InAl2GaO6 (R3) by MACE-MPA-0+D3(BJ) (machine-learned potential) → bulk modulus B$_0$ 207 GPa
ordered FeS$_{0.5}$Se$_{0.5}$ (P4mm) by rev-vdW-DF2 → bulk modulus B$_0$ 46 GPa
RuRhCo$_2$ (P4/mmm) by PBE → bulk modulus B$_0$ 236 GPa
InGa2AlSb4 (Cm) by PET-OMAD-S (machine-learned potential) → bulk modulus B$_0$ 48 GPa
Sr$_4$In$_2$PN (Amm2) by PET-OMat-S (machine-learned potential) → bulk modulus B$_0$ 29 GPa
Cs2Pd3S4 (Fmmm) by PBEsol → bulk modulus B$_0$ 23 GPa
zinc blende indium monoantimonide (F$\bar{4}$3m) by PBE → bulk modulus B$_0$ 37 GPa [experimental value: bulk modulus 47.4 GPa (zincblende)]
Ta$_2$CSe (P$\bar{6}$m2) by PBE → bulk modulus B$_0$ 218 GPa
In$_2$GaAsSb$_2$ (P3m1) by PET-OMat-S (machine-learned potential) → bulk modulus B$_0$ 41 GPa
CsPbBr$_2$Cl (P4/mmm) by PBE → bulk modulus B$_0$ 20 GPa
MnReGe$_2$ (P2$_1$) by SevenNet-l3i5 (machine-learned potential) → bulk modulus B$_0$ 146 GPa
copper (Cu) (Fm$\bar{3}$m) by EAM (force field) → bulk modulus B$_0$ 138 GPa [experimental value: bulk modulus 137.8 GPa]
Al4GeO8 (C2/m) by rigid-ion Morse (force field) → bulk modulus B$_0$ 201 GPa
Ta$_2$NbTe$_6$ (Cm) by PET-OMAD-S (machine-learned potential) → bulk modulus B$_0$ 43 GPa
Pd$_3$PtSe$_4$S$_4$ (P$\bar{1}$) by MACE-MPA-0 (machine-learned potential) (remark: doubtful: it relaxed to a cell whose proportions differ from the given one's by over 8%) → bulk modulus B$_0$ 28 GPa
YScP$_2$O$_8$ (I$\bar{4}$m2) by SevenNet-0 (machine-learned potential) → bulk modulus B$_0$ 138 GPa